Calculated properties

1. CrNb₂ (#139), neutral B interstitial, 27-atom simulation cell: DFT-HSE06 density of states within about 0.4 eV of the Fermi level 0.708 states/eV per atom
2. Pt₃IrCa₂Si₄ (#21): r2SCAN+rVV10+SOC density of states within about 0.4 eV of the Fermi level 0.338 states/eV per atom
3. Nb₃Ti₄ (#11): mBEEF density of states within about 0.4 eV of the Fermi level 1.490 states/eV per atom
4. Au₂Pd₇Ta₃ (#139): DFT-HSE06 density of states within about 0.4 eV of the Fermi level 0.364 states/eV per atom
5. AgNiMg₂ (#225), Cu at the Ag position, 1 out of 8: optB88-vdW density of states within about 0.4 eV of the Fermi level 0.429 states/eV per atom
6. Au5Cu3Sn8 (P-3m1): WC density of states within about 0.4 eV of the Fermi level 0.355 states/eV per atom
7. In₃RhLa₃Si₂ (#157), neutral vacant Si site, 27-atom simulation cell: r2SCAN+SOC density of states within about 0.4 eV of the Fermi level 0.480 states/eV per atom
8. Mg3Au2In (Pmc21), neutral Au vacancy (next to 1 In and 8 Mg), 24-atom cell: v2-sregTM (remark: doubtful) density of states within about 0.4 eV of the Fermi level 0.314 states/eV per atom
9. CuPd₉Zr₂ (#123), neutral Cu-on-Pd antisite (site 2 of 4), 24-atom simulation cell: DFT-r2SCAN density of states within about 0.4 eV of the Fermi level 0.486 states/eV per atom
10. Ba6PtAu2P (R3), neutral Au-on-P antisite, 40-atom cell: DFT-r2SCAN density of states within about 0.4 eV of the Fermi level 0.692 states/eV per atom
11. L12 Rh₃Nb, Pd at the Nb position, x_Pd = 25%: DFT-r2SCAN density of states within about 0.4 eV of the Fermi level 0.927 states/eV per atom
12. WSi (P4/nmm): DFT-HSE06 density of states within about 0.4 eV of the Fermi level 0.216 states/eV per atom
13. Sr3IrN3 (P63/m): DFT (LDA) density of states within about 0.4 eV of the Fermi level 0.630 states/eV per atom
14. Ti₈CN₄ (#115), Hf at the Ti position (site 4 of 4), 1 out of 16: DFT-HSE06 density of states within about 0.4 eV of the Fermi level 0.354 states/eV per atom
15. V3Mo3Sn2 (R32), neutral Mo-on-Sn antisite, 32-atom cell: DFT-PBEsol density of states within about 0.4 eV of the Fermi level 0.638 states/eV per atom
16. Pt₂MoSi₃ (#26), Sn at the Si position (next to 1 Mo, 5 Pt and 2 Si), 1 out of 12: DFT-r2SCAN density of states within about 0.4 eV of the Fermi level 0.203 states/eV per atom
17. NiAs-type cobalt monoantimonide (#194), (112̄0) facet, d_slab = 9.6 Å: HISS density of states within about 0.4 eV of the Fermi level 0.419 states/eV per atom
18. AlPtV₆ (#200), neutral C interstitial, 32-atom simulation cell: DFT-r2SCAN density of states within about 0.4 eV of the Fermi level 1.015 states/eV per atom
19. MnFe2Si (Fm-3m), V substituting for Fe, 1 in 16: DFT-r2SCAN (remark: doubtful: the cells may be in different spin or electronic states, so their differences needn't come from the stated change) density of states within about 0.4 eV of the Fermi level 0.561 states/eV per atom, spin polarisation near the Fermi level 84.93 %
20. TaZr₂C₂ (#15): DFT-HSE06 density of states within about 0.4 eV of the Fermi level 0.299 states/eV per atom
21. Nb₁₂TaSb₃ (#47): DFT-r2SCAN (remark: doubtful: the average over energy may be far from the value at the Fermi level itself, and can even change the other way) density of states within about 0.4 eV of the Fermi level 0.711 states/eV per atom
22. Al₄CuNi₂ (#8): mBEEF density of states within about 0.4 eV of the Fermi level 0.392 states/eV per atom
23. AlY₃O (#221), La at the Y position, 1 out of 24: BEEF-vdW density of states within about 0.4 eV of the Fermi level 0.602 states/eV per atom
24. lanthanum iron oxide (#74), S at the O position (5-fold site), x_S = 16.7%: DFT-PBEsol density of states within about 0.4 eV of the Fermi level 0.571 states/eV per atom, spin polarisation near the Fermi level -59.09 %, net spin moment of the cell 6.262 μB, largest spin moment on one atom 2.636 μB